Simulation summary

As3GaNa6 (space group P-1) by r²SCAN shifted to the HSE06 gap → n∞ 2.69, electronic contribution to the dielectric constant 7.25, n(589 nm) 3.20, optical birefringence (λ → ∞) 0.430, birefringence at a wavelength of 589 nm 0.480, absorption threshold for vertical transitions at α = 1 μm⁻¹ 1.38 eV
La2ScMg3 (space group P4/mmm) by r²SCAN → maximum spin moment within an atomic sphere 0.15 μ_B